Calculated properties

[r²SCAN] orthorhombic Ni2 Zn3 Zr1 in No. 44: modulus of elasticity in shear = 62 GPa, Young's modulus of elasticity = 164 GPa
[r2SCAN+rVV10] triclinic H5 N8 O2 Re3 W2 in No. 1: modulus of elasticity in shear = 56 GPa, Young's modulus of elasticity = 151 GPa
[r²SCAN] tetragonal Mg8 N16 Sc1 Zr7 in No. 111: modulus of elasticity in shear = 132 GPa, Young's modulus of elasticity = 323 GPa
[r²SCAN] hexagonal As1 C2 Sc1 Th2 in No. 194: modulus of elasticity in shear = 47 GPa, Young's modulus of elasticity = 124 GPa
[r2SCAN+rVV10] monoclinic Cd2 In4 Li3 Na1 S10 in No. 4: modulus of elasticity in shear = 15 GPa, Young's modulus of elasticity = 40 GPa
[r²SCAN] orthorhombic Ge6 Pt1 Sc2 in No. 65: modulus of elasticity in shear = 51 GPa, Young's modulus of elasticity = 129 GPa
[r²SCAN] orthorhombic B12 Mg1 Si2 in No. 74: modulus of elasticity in shear = 124 GPa, Young's modulus of elasticity = 300 GPa
[r2SCAN+rVV10] Lu4Zr3O10SCl2 in Pm: modulus of elasticity in shear = 38 GPa, Young's modulus of elasticity = 98 GPa
[r2SCAN+rVV10] inverse perovskite Ba₃PbO: modulus of elasticity in shear = 28 GPa, Young's modulus of elasticity = 69 GPa
[r2SCAN+rVV10] Pd4InAl in P21/m: modulus of elasticity in shear = 49 GPa, Young's modulus of elasticity = 133 GPa
[r2SCAN+rVV10] Ba3Ag2O4Br2 in I4/mmm: modulus of elasticity in shear = 36 GPa, Young's modulus of elasticity = 91 GPa
[r²SCAN] cubic Ag27 Al4 Ir1 in No. 221: modulus of elasticity in shear = 32 GPa, Young's modulus of elasticity = 87 GPa
[r²SCAN] hexagonal VS (vanadium(II) sulfide) in No. 194: modulus of elasticity in shear = 66 GPa, Young's modulus of elasticity = 162 GPa
[r2SCAN+rVV10] triclinic Cd11 Hg5 P32 in No. 1: modulus of elasticity in shear = 30 GPa, Young's modulus of elasticity = 79 GPa
[r²SCAN] tetragonal In2 N7 P3 in No. 113: modulus of elasticity in shear = 86 GPa, Young's modulus of elasticity = 226 GPa
[r2SCAN+D4] Bi16Se3 in R-3m: modulus of elasticity in shear = 14 GPa, Young's modulus of elasticity = 37 GPa
[r2SCAN+rVV10] orthorhombic Ge1 Os1 S1 in No. 19: modulus of elasticity in shear = 122 GPa, Young's modulus of elasticity = 297 GPa
[r²SCAN] Ge7Si3O20 in Cmmm: modulus of elasticity in shear = 168 GPa, Young's modulus of elasticity = 418 GPa
[r²SCAN] orthorhombic Al2 Be1 N4 Si1 in No. 20: modulus of elasticity in shear = 125 GPa, Young's modulus of elasticity = 312 GPa
[r2SCAN+rVV10] K6In2NHS5 in P1: modulus of elasticity in shear = 10 GPa, Young's modulus of elasticity = 25 GPa
[r²SCAN] tetragonal Al1 Ir4 Ti3 in No. 139: modulus of elasticity in shear = 108 GPa, Young's modulus of elasticity = 283 GPa
[r²SCAN] tetragonal Ge1 Ni1 Pd1 in No. 129: modulus of elasticity in shear = 58 GPa, Young's modulus of elasticity = 156 GPa
[r²SCAN] monoclinic Al1 Cu1 Hf1 Zn2 Zr1 in No. 8: modulus of elasticity in shear = 79 GPa, Young's modulus of elasticity = 195 GPa
[GGA-PBEsol] cubic Ga1 In3 Ni4 Ta4 in No. 215: modulus of elasticity in shear = 86 GPa, Young's modulus of elasticity = 220 GPa